We ran DFT (PBEsol) on Nb4SbAsN2 (Pc) and found that its density is 8.118 g/cm³, its average nearest-neighbor distance is 2.239 Å, its a-axis lattice constant is 5.310 Å, its lattice parameter b is 8.270 Å, its lattice parameter c is 6.487 Å and its conventional-cell β is 121.1 degrees.
When FeTaS4 (P-6m2) is calculated with DFT (PBE), the average DOS within approximately ±0.2 eV of the Fermi level is 0.633 states/eV per atom, the spin polarisation of the electronic states near the Fermi level is -15.93 % and the highest spin magnetic moment among all atomic sites is 1.435 μB.